With LAK with a full core hole on r2SCAN geometries, we obtain for an O atom (neighbours Zn at 1.93 Å (which has 4 O), Zn at 2.12 Å (4 O), In at 2.12 Å (5 O), In at 2.24 Å (6 O)) in amorphous indium zinc oxide with an atomic In:Zn ratio of 2:1 (defect-free, melt-quenched sample 6, broadened by 1 eV, energy scale aligned to the experimental peak of ZnO) (remark: not checked against measurements; a learned potential made the glass) an O K-edge absorption intensity at the top of peak 1 of 2 (as a cross section) of 1.11 Mb and a maximum cross-section σ_max of O K-edge absorption peak 2 of 2 of 0.79 Mb.